First-principles data

[DD-r2SCANH with spin-orbit coupling] RbIBr2 in Pnma: offset of the lowest direct gap above the band gap computed with DD-r²SCANH = 0.02 eV
[DD-r2SCANH with spin-orbit coupling] orthorhombic PbZrO3: offset of the lowest direct gap above the band gap computed with DD-r²SCANH = 0.00 eV
[DD-r2SCANH with spin-orbit coupling] CsAlS2 in C2/c: offset of the lowest direct gap above the band gap computed with DD-r²SCANH = 0.01 eV
[DD-r2SCANH with spin-orbit coupling] cesium magnesium hydride Cs2MgH4 in I4/mmm: offset of the lowest direct gap above the band gap computed with DD-r²SCANH = 0.17 eV
[DD-r2SCANH with spin-orbit coupling] RbBr3 in P2/m: offset of the lowest direct gap above the band gap computed with DD-r²SCANH = 0.07 eV
[DD-r2SCANH with spin-orbit coupling] monoclinic InGaO3: offset of the lowest direct gap above the band gap computed with DD-r²SCANH = 0.06 eV
[DD-r2SCANH with spin-orbit coupling] ThOCl2 in P21/m: offset of the lowest direct gap above the band gap computed with DD-r²SCANH = 0.00 eV
[DD-r2SCANH with spin-orbit coupling] ThZnPN in P4/nmm: offset of the lowest direct gap above the band gap computed with DD-r²SCANH = 0.00 eV